Simulation summary

With DD-RSH-CAM, we obtain for a P atom occupying an O lattice site in ZnMgO₂ (space group Pmc2₁) (ordered alloy, substitution at a 2a site surrounded by 2 magnesium and 2 zinc atoms, on average 1.98 Å away) a shortest P–O bond length, q = +7 of 1.52 angstrom, an off-centre displacement of the P atom at charge +7 of 1.72 angstrom, a shortest P–O bond length, q = +5 of 1.60 angstrom, an off-centre displacement of the P atom at charge +5 of 1.63 angstrom, a shortest P–O bond length, q = +3 of 1.64 angstrom and an off-centre displacement of the P atom at charge +3 of 1.51 angstrom. Calculations on a P atom occupying a Mg lattice site in magnesium aluminium oxide spinel with HSE yield a shortest P–O bond length, q = +3 of 1.56 angstrom, an off-centre displacement of the P atom at charge +3 of 0.01 angstrom, a shortest P–O bond length, q = +1 of 1.64 angstrom, an off-centre displacement of the P atom at charge +1 of 1.02 angstrom, a shortest P–O bond length, q = 0 of 1.87 angstrom and an off-centre displacement of the P atom at charge 0 of 0.68 angstrom.